Simulation summary

compound, space group, case, method, remark, result
fluorite-type AuIn2, -, interstitial H atom, MS2, in a cell of 12 atoms, binding energy of one added H atom -0.99 eV; volume that one added H atom takes up 6.8 Å³
Rb2Pd3Se4, Fmmm, -, HSE, -, computed least direct gap 1.88 eV; computed band gap with spin-orbit coupling 1.60 eV